Computed values

Cs₃InSb₂ (space group Immm, no. 71), temperature: 300 / Boltzmann equation in PET-MAD, on a structure that the potential relaxed and DFT didn't / share of the lattice thermal conductivity that is tunnelling between modes at 300 K by the Boltzmann equation in a learned potential 25.00 % / share of the heat-carrying phonons' scattering that is by four-phonon collisions at 300 K by the Boltzmann equation in a learned potential 12.0 % / free path beyond which half of the heat is carried at 300 K by the Boltzmann equation in a learned potential 9.5 nm / lattice thermal conductivity along a at 300 K by the Boltzmann equation in a learned potential 0.25 W/(m K) / lattice thermal conductivity along b at 300 K by the Boltzmann equation in a learned potential 0.23 W/(m K) / lattice thermal conductivity along c at 300 K by the Boltzmann equation in a learned potential 0.30 W/(m K)
Ag2ZnSiTe4 (space group I-4), temperature: 900, bands: hse06, carriers: holes, doping: 19 / strained cells' levels (r2SCAN, without spin-orbit coupling) / holes' deformation potential 2.6 eV
MoMn₃B₄ (space group Cmc2₁, no. 36) / DFT-r2SCAN / largest atomic moment 2.50 μB / magnetisation 1.17 T / size of the spin polarisation at Fermi level 35 % / lead of parallel spins over the best other order 38.9 meV per magnetic atom
SrPbO2 (space group P21/m) / r2SCAN+rVV10 / magnetic moment 0.0 μB per atom
Sb₄Si₃O₁₂ (10-1) (space group C2, no. 5) / DFT-r2SCAN (remark: may be polar) / surface energy 0.8 J/m²
BaCaHgSb₂ (space group Cmc2₁, no. 36) / r2SCAN+rVV10 / formation energy -0.9 eV per atom
NiSi₃P₄ (space group Cm, no. 8) / r2SCAN with the gap of HSE06, with independent particles / film's extinction coefficient k at 365 nm 2.61 / film's refractive index n at 365 nm 3.16
CaLaAgSeS₂ (space group Pnma, no. 62) / DFT-r2SCAN / volume 23 Å³ per atom
BaCu₂O₄ (space group Fmmm, no. 69) / r2SCAN+U / bulk modulus 67 GPa
Hf₂RhIr (space group Cmcm, no. 63) / DFT-r2SCAN / formation energy -1.0 eV per atom
Li₃Ti₄O₈ (space group P-4m2, no. 115), wavelength: 555, thickness: 200 / PBEsol, from the optical spectrum / plasma energy of the free electrons 3.48 eV
WO₃ (space group Pbcm, no. 57) / AMSET without the carriers' screening of phonons (r2SCAN's bands fitted to HSE06's, with spin-orbit coupling) / mobility of electrons at 900 K by AMSET 11 cm²/(V s) / peak power factor with electrons at 900 K by AMSET 8.0 μW/(cm K²) / Seebeck coefficient with 10¹⁹ electrons per cm³ at 900 K by AMSET -397 μV/K / peak figure of merit with electrons at 900 K for an assumed lattice 0.50 / mobility of electrons at 900 K by AMSET along the second-best axis 12 cm²/(V s) / rate at which polar phonons scatter electrons in the pure crystal at 900 K 315.3 per ps